Computed values

HgMg$_{17}$Si$_9$ [R3], temperature: 300, bands: hse06, carriers: holes, doping: 19; AMSET without the carriers' screening of phonons (r2SCAN's bands fitted to HSE06's, with spin-orbit coupling); AMSET hole drift mobility at room temperature: 184 cm2/V·s; hole drift mobility along the second-best axis at room temperature from AMSET: 203 cm2/V·s; fraction of hole scattering due to polar phonons in the pure crystal at room temperature: 91 %; polar optical phonon scattering rate of holes in the pure crystal at room temperature: 23.4 per ps; AMSET carrier mobility at a p-type doping level of 10¹⁹ cm⁻³ and T = 300 K: 121 cm2/V·s; electrical conductivity σ computed with AMSET for 10¹⁹ cm⁻³ hole doping at room temperature: 193 S/cm